Ba2Ni3PtP8 in No. 115 by SevenNet-l3i5 (machine-learned potential) (remark: without LO-TO splitting) → highest zone-center phonon 423 cm-1
CdSn3O4 in No. 107 by MACE-MPA-0+D3(BJ) (machine-learned potential) (remark: without LO-TO splitting) → highest zone-center phonon 475 cm-1
PuSi2 in P6/mmm by HSE06 hybrid DFT (remark: not the ground state; doubtful; without LO-TO splitting) → highest zone-center phonon 255 cm-1
FeIr2Ga3 in No. 123 by DFT (PBEsol) (remark: without LO-TO splitting) → highest zone-center phonon 270 cm-1
americium oxybromide, atomically thin sheet, strained +0.75% along both in-plane axes by DFT (PBEsol) (remark: without LO-TO splitting) → highest zone-center phonon 461 cm-1
HfNb3Pt4Si4 in No. 6 by PET-OMat-S (machine-learned potential) (remark: without LO-TO splitting) → highest zone-center phonon 399 cm-1
B2 TaMo, at the lattice parameters of MoW by DFT (PBEsol) (remark: without LO-TO splitting) → highest zone-center phonon 249 cm-1
Co6Ga5Al in No. 65 by DFT (PBEsol) (remark: without LO-TO splitting) → highest zone-center phonon 340 cm-1
BaCdTiSe4 in No. 11 by SevenNet-0 (machine-learned potential) (remark: without LO-TO splitting) → highest zone-center phonon 335 cm-1
ordered Ta0.125Nb0.875 in No. 139 by PET-MAD-S 1.6 (machine-learned potential) (remark: without LO-TO splitting) → highest zone-center phonon 190 cm-1
Hf4GaSe8 in F-43m by DFT (PBEsol) (remark: without LO-TO splitting) → highest zone-center phonon 240 cm-1
Pd6Ag2B in No. 225 by MACE-MPA-0 (machine-learned potential) (remark: without LO-TO splitting) → highest zone-center phonon 494 cm-1
SbAsTe3 in No. 12 by rVV10 (remark: without LO-TO splitting) → highest zone-center phonon 169 cm-1
Ga2BN3 in No. 44, pressure: 2.5 GPa by r2SCAN meta-GGA (remark: without LO-TO splitting) → highest zone-center phonon 915 cm-1
C4H5N3Se5 in P-1 by rVV10 (remark: without LO-TO splitting) → highest zone-center phonon 3356 cm-1
Au3Cu4In2 in C2/m by SevenNet-l3i5 (machine-learned potential) (remark: without LO-TO splitting) → highest zone-center phonon 163 cm-1
LuFeZn4 in No. 216 by PET-OMat-S (machine-learned potential) (remark: without LO-TO splitting) → highest zone-center phonon 307 cm-1
CaZnO2 in No. 59 by rigid-ion Morse (force field) (remark: without LO-TO splitting) → highest zone-center phonon 617 cm-1
Ba5BiAsO2 in Cm by SevenNet-0+D3(BJ) (machine-learned potential) (remark: without LO-TO splitting) → highest zone-center phonon 272 cm-1
Cu2HgSiSe4 in No. 121 by WC (remark: without LO-TO splitting) → highest zone-center phonon 400 cm-1
Sr2IrGe in No. 160 by HSE06 hybrid DFT (remark: without LO-TO splitting) → highest zone-center phonon 213 cm-1
Mg2GeSiO6 in No. 9 by MACE-MPA-0 (machine-learned potential) (remark: without LO-TO splitting) → highest zone-center phonon 985 cm-1
Ca2MoAgO6 in No. 12 by MACE-MPA-0 (machine-learned potential) (remark: without LO-TO splitting) → highest zone-center phonon 720 cm-1
MnHfSb2 in P-3m1 by DFT (PBEsol) (remark: without LO-TO splitting) → highest zone-center phonon 221 cm-1